Within r²SCAN+rVV10, Ga (010) on top of ZrO2 (101) (tetragonal zirconia type) (remark: this method failed a lab check: a work of adhesion's change between two substrates) is found to have a work of separation of 0.760 J/m², a work of adhesion (at most twice the metal's surface energy) of 0.763 J/m² and a contact angle of 115 degrees.
Within r²SCAN with HSE06 band edges, the AlGaAs2 (110)–PtGe2 interface (remark: this method failed a lab check: a barrier's change between two contacts on one III–V crystal; this method failed a lab check: a barrier's change between two nitrides or other such compounds on Si or Ge) is found to have an electron barrier of 1.27 eV and a hole barrier of 0.470 eV.
Within r²SCAN+rVV10 with HSE06 band edges, GaN (110) [F-43m]/SiO2 (101) [I-42d] is found to have a valence offset (film less substrate) of 1.98 eV and a conduction offset (film less substrate) of -2.84 eV. Measurements on the interface of GaN with SiO2 find a valence band offset of 2.4 eV (GaN's edge is the higher, ALD film, XPS) and a conduction band offset of 3.6 eV (SiO2's edge is the higher, plasma oxidation of Si, XPS).
Within r²SCAN+rVV10, Pm-3m FeCo(110) on Fm-3m LiBr(100) (remark: this method failed a lab check: work of separation) is found to have a work of separation of 0.555 J/m².
ZnSe (110) [F-43m]/BiGaO3 (001) [Pcca] was studied in r²SCAN+rVV10 with HSE06 band edges, where its valence offset (film less substrate) equals 1.50 eV and its conduction offset (film less substrate) equals 0.903 eV.
ZnCl2 (010) [Pna21] with an AcH2 (110) [Fm-3m] overlayer was studied in r²SCAN+rVV10 (remark: this method failed a lab check: work of separation), where its work of separation equals 1.64 J/m².
Within r²SCAN+rVV10, HfO2 (101) [P42/nmc] with a ZrS2 (0001) [P-3m1] overlayer is found to have a work of separation of 0.457 J/m², a shortest distance across of 3.10 Å and an interface dipole of -0.590 eV.
P63mc CdS(10-10) on Pm-3m BaZrO3(100) was studied in r²SCAN+rVV10 with HSE06 band edges, where its valence offset (film less substrate) equals 0.629 eV and its conduction offset (film less substrate) equals -1.86 eV.
Fm-3m NaCl(110) on R3m BaTiO3(11-20), fit 2 was studied in r²SCAN+rVV10, where its work of separation equals 0.920 J/m², its shortest distance across equals 2.13 Å and its interface dipole equals -1.08 eV.
Within derived from HSE06 and from an estimate of the branch point (r²SCAN+rVV10), tetragonal Pb3Cd4Te5F4 [P-4m2] is found to have a shifted height of the branch point above the valence-band top of 0.58 eV.
the InAs (110)–Cd interface was studied in r²SCAN with HSE06 band edges (remark: this method failed a lab check: a barrier's change between two contacts on one III–V crystal; this method failed a lab check: a barrier's change between two nitrides or other such compounds on Si or Ge), where its electron barrier equals -0.196 eV and its hole barrier equals 0.446 eV.
Within r²SCAN+rVV10 with HSE06 band edges, a Sc2C (01-11) [P-3m1]/AlN (10-10) [P63mc] stack (remark: this method failed a lab check: a barrier's change between two metals on one substrate) is found to have an electron barrier of 2.33 eV and a hole barrier of 3.31 eV.